{"formula": "rhombohedral CrNa4Rh3S8", "sg": "R-3m", "xc": "r2SCAN shifted to the HSE06 gap", "n(E ⊥ c) at 589 nm": 3.39, "refractive index along the c axis at 589 nm": 2.79}
{"formula": "tetragonal IrRhTi4", "sg": "P4/mmm", "xc": "r2SCAN meta-GGA", "3d-projected local density of states at the Fermi level per eV per titanium atom": 0.39, "4d-projected local density of states at the Fermi level per eV per rhodium atom": 0.15, "5d-projected local density of states at the Fermi level per eV per iridium atom": 0.11}
{"formula": "triclinic C10H10CuN6O6", "sg": "P-1", "xc": "r2SCAN+rVV10", "C45 [GPa]": 10.1, "C46 [GPa]": -5.4, "C56 [GPa]": 0.0}
{"formula": "C6H12CaO14P2", "sg": "P-1", "xc": "r2SCAN+rVV10", "splitting of the top two valence bands [eV]": 0.01}